Computed values

Q: What does SCAN give for Fe<sub>3</sub>In<sub>2</sub> (R-3m)?
A: The electronic density of states near the Fermi level (within about 0.2 eV) is 0.820 states/eV per atom, the near-E<sub>F</sub> spin polarization is -56.64 % and the max. atomic spin moment m<sub>s</sub> is 2.586 μ_B.

Q: What does GGA-PBEsol give for CGa<sub>6</sub>Ti<sub>2</sub> (Fm-3m)?
A: The electronic density of states near the Fermi level (within about 0.2 eV) is 0.819 states/eV per atom.

Task: estimate the r²SCAN result for C<sub>3</sub>Ge<sub>4</sub>Sn (P3m1).
Answer: electronic density of states near the Fermi level (within about 0.2 eV) 0.206 states/eV per atom

Q: What does GGA-PBEsol give for PbS<sub>2</sub>V (P6<sub>3</sub>/mmc)?
A: The electronic density of states near the Fermi level (within about 0.2 eV) is 0.350 states/eV per atom.

Q: What does GGA-PBEsol give for MoN<sub>2</sub>Ti<sub>3</sub> (Imm2) (+1.5% uniaxial strain along [010], other dimensions held)?
A: The electronic density of states near the Fermi level (within about 0.2 eV) is 0.727 states/eV per atom, the total energy per atom referenced to zero strain is 3.057 meV per atom and the σ (uniaxial, tension positive) is 5.245 GPa.

Q: What does DFT-LDA give for BiMnO<sub>3</sub> (P4mm)?
A: The electronic density of states near the Fermi level (within about 0.2 eV) is 0.155 states/eV per atom, the near-E<sub>F</sub> spin polarization is 81.99 % and the max. atomic spin moment m<sub>s</sub> is 3.817 μ_B.
In the lab, BiMnO3 (monoclinic perovskite, C2) shows an ordered moment of 3.2 μB (for Mn, 20 K, neutron powder diffraction).

Task: estimate the GGA-PBE result for a two-dimensional structure of STeTi (+3% uniaxial strain along a shortest lattice vector, other dimensions held) (remark: doubtful).
Answer: electronic density of states near the Fermi level (within about 0.2 eV) 0.303 states/eV per atom

Q: What does PBE+D3(BJ) give for Cu2NI (C2)?
A: The electronic density of states near the Fermi level (within about 0.2 eV) is 0.673 states/eV per atom and the mean magnitude of the group velocity on the Fermi surface is 3.331 10⁵ m/s.

Q: What does r²SCAN give for Ba<sub>2</sub>NbO<sub>6</sub>Zr (P4/mmm)?
A: The electronic density of states near the Fermi level (within about 0.2 eV) is 0.239 states/eV per atom.

Q: What does GGA-PBE give for S<sub>3</sub>Si<sub>2</sub>Te<sub>3</sub>Zn<sub>2</sub> (C2/m)?
A: The electronic density of states near the Fermi level (within about 0.2 eV) is 0.283 states/eV per atom.

Q: What does GGA-PBEsol give for AlW<sub>3</sub> (Fm-3m)?
A: The electronic density of states near the Fermi level (within about 0.2 eV) is 0.819 states/eV per atom and the mean magnitude of the group velocity on the Fermi surface is 4.709 10⁵ m/s.

Q: What does r²SCAN give for Hg<sub>2</sub>SeTe (P4/mmm)?
A: The electronic density of states near the Fermi level (within about 0.2 eV) is 0.488 states/eV per atom and the mean magnitude of the group velocity on the Fermi surface is 6.641 10⁵ m/s.

Q: What does optB86b-vdW give for PW (P6<sub>3</sub>/mmc) (at 2.5 GPa, started as NiAs type)?
A: The electronic density of states near the Fermi level (within about 0.2 eV) is 0.382 states/eV per atom, the mean magnitude of the group velocity on the Fermi surface is 6.723 10⁵ m/s and the enthalpy difference with respect to the WC-type structure is 67.78 meV per atom.

Task: estimate the LDA+U result for CoF3 (R-3c).
Answer: electronic density of states near the Fermi level (within about 0.2 eV) 0.673 states/eV per atom, near-E<sub>F</sub> spin polarization -97.77 % and max. atomic spin moment m<sub>s</sub> 3.232 μ_B
In experiments on CoF3 (R-3c), the ordered moment is 4.4 μB (for Co, 4.2 K).

Task: estimate the r²SCAN result for a two-dimensional structure of MoReSe<sub>4</sub> (-1.6% uniaxial strain in its plane, at right angles to a shortest lattice vector).
Answer: electronic density of states near the Fermi level (within about 0.2 eV) 0.465 states/eV per atom

Q: What does r²SCAN give for CrHfN<sub>3</sub>Zr (I4mm)?
A: The electronic density of states near the Fermi level (within about 0.2 eV) is 0.262 states/eV per atom and the near-E<sub>F</sub> spin polarization is 5.60 %.

Q: What does r²SCAN+rVV10 give for β-FeSe (P4/nmm) (remark: doubtful)?
A: The electronic density of states near the Fermi level (within about 0.2 eV) is 0.663 states/eV per atom, the mean magnitude of the group velocity on the Fermi surface is 2.712 10⁵ m/s and the polycrystalline Poisson's ratio ν (Hill average) is 0.251.

Q: What does DFT-LDA give for MoN<sub>3</sub>NbTi (Amm2) (-0.8% biaxial strain in the (001) plane)?
A: The electronic density of states near the Fermi level (within about 0.2 eV) is 0.151 states/eV per atom, the total energy per atom referenced to zero strain is 3.447 meV per atom and the average in-plane stress (tensile positive) is -6.621 GPa.

Q: What does DFT-LDA give for BiO<sub>4</sub>V (Cmmm) (on the lattice of InVO4) (remark: doubtful)?
A: The electronic density of states near the Fermi level (within about 0.2 eV) is 0.120 states/eV per atom.

Q: What does PBE+rVV10L give for a sheet of NbSe2?
A: The electronic density of states near the Fermi level (within about 0.2 eV) is 0.699 states/eV per atom.

Q: What does GGA-PBEsol give for TiP-type CMo (on the lattice of MoN)?
A: The electronic density of states near the Fermi level (within about 0.2 eV) is 0.319 states/eV per atom.

Task: estimate the GGA-PBE result for STeV (P-3m1).
Answer: electronic density of states near the Fermi level (within about 0.2 eV) 0.617 states/eV per atom, near-E<sub>F</sub> spin polarization -15.17 % and max. atomic spin moment m<sub>s</sub> 0.486 μ_B

Task: estimate the GGA-PBE result for NbWSe4 (Cm).
Answer: electronic density of states near the Fermi level (within about 0.2 eV) 0.500 states/eV per atom

Task: estimate the revPBE result for Au<sub>2</sub>Ni<sub>3</sub>Sn<sub>2</sub> (C2/m) (-0.75% uniaxial strain along [001]).
Answer: electronic density of states near the Fermi level (within about 0.2 eV) 0.696 states/eV per atom